Calculated properties

formula & system & theory & remark & result \\
\hline
amorphous SiO$_{2}$ (densified) & one CO2 molecule & transition-state theory on r2SCAN on r2SCAN+rVV10 geometries & not checked against measurements; the glass is a bond-switching model; uncertain by an order of magnitude or more; a real film may be far more permeable; in some cells a lower path may be missing & log10 of the permeability in mol/(m s Pa) (dilute gas, 25 °C, median over 5 cells) -58.3; log10 of the permeability in mol/(m s Pa) (dilute gas, 200 °C, median over 5 cells) -42.8; log10 of the permeability in mol/(m s Pa) (dilute gas, 400 °C, median over 5 cells) -34.8; log10 of the permeability in mol/(m s Pa) (dilute gas, 900 °C, median over 5 cells) -26.7 \\
a-InGaZnO$_{4}$ at a low density of 4.75 g/cm³ & O atom (bonded to 2 In, 1 Ga and 1 Zn; 2.57 Å from the defect) at an O vacancy holding one H (charge +1; as H on metal; the missing O was bonded to 1 In, 1 Ga and 2 Zn; nearest metals Zn at 1.7 Å, Zn at 1.9 Å, Ga at 2.2 Å, In at 2.5 Å and Zn at 3.1 Å) & DFT (r2SCAN) & such values missed their lab check; a learned potential made the glass & quadrupole coupling C_Q of ¹⁷O 4.71 MHz; field-gradient asymmetry η 0.08 \\